First-principles data

r2SCAN meta-GGA predicts that Ag2O10P2U (C2/m) has an electron effective mass m_e* along the b direction of 2.5 m_e and a m_e* along c of 3.9 m_e.
r2SCAN+rVV10 predicts that La3PaRb3Se8 (R-3m) has a conduction-band effective mass parallel to the ab plane of 1.9 m_e and a m_e* along c of 1.9 m_e.
r2SCAN meta-GGA gives Cs2O4Rb2Rh (C2/m) an electron effective mass m_e* along the b direction of 4.2 m_e and a m_e* along c of 5.8 m_e.
r2SCAN+rVV10 gives RbGaZrCl6 (P-31c) a conduction-band effective mass parallel to the ab plane of 18 m_e and a m_e* along c of 23 m_e.
r2SCAN meta-GGA predicts that Cs3H9Rh2 (P63/mmc) has a conduction-band effective mass parallel to the ab plane of 3.8 m_e and a m_e* along c of 0.90 m_e.
r2SCAN+U gives LaO6TiU (P-31c) a conduction-band effective mass parallel to the ab plane of 6.7 m_e.
r2SCAN meta-GGA predicts that Ca2F8HgSr (Pmmm) has an electron m* (∥ a) of 0.77 m_e, an electron effective mass m_e* along the b direction of 0.77 m_e and a m_e* along c of 1.3 m_e.
r2SCAN meta-GGA gives Be2Cl8K2Sr (R-3m) a conduction-band effective mass parallel to the ab plane of 0.52 m_e and a m_e* along c of 0.65 m_e.
r2SCAN+U gives BiNiO6Sc2 (R3) a conduction-band effective mass parallel to the ab plane of 3.5 m_e and a m_e* along c of 1.5 m_e.
r2SCAN+U+rVV10 predicts that Cl6MnPdTl (P1) has an electron effective mass m_e* at 6° from the (001) normal of 1.8 m_e, an effective mass m_n* for electrons 6° away from the a axis of 6.7 m_e and an effective electron mass at 7° to the b* axis of 40 m_e.
r2SCAN meta-GGA gives HoLi2S4Sb (P2/m) an electron effective mass m_e* along the b direction of 0.22 m_e, a m_e* along c of 0.48 m_e and an electron effective mass perpendicular to the bc plane of 10 m_e.
r2SCAN+rVV10 predicts that C10H13Cl2N3O4 (P-1) has a m_e* (6° from [1−10]) of 4.9 m_e, a m_e* (4° from [110]) of 7.1 m_e and an electron effective mass m_e* at 3° from the (001) normal of 30 m_e.
r2SCAN+U predicts that MgNiO2 (R-3m) has a conduction-band effective mass parallel to the ab plane of 2.6 m_e and a m_e* along c of 5.8 m_e.
r2SCAN+rVV10 gives Br3ClGe (Pmn21) an electron m* (∥ a) of 1.0 m_e, a m_e* along c of 3.4 m_e and an electron effective mass m_e* along the b direction of 13 m_e.
r2SCAN meta-GGA gives AgCa2O6Ru (R3) a conduction-band effective mass parallel to the ab plane of 2.2 m_e and a m_e* along c of 1.2 m_e.
r2SCAN+rVV10 gives Cl6HgRb2Tc (C2/m) an electron effective mass m_e* along the b direction of 1.5 m_e and an electron effective mass m_e* at 15° from the (001) normal of 40 m_e.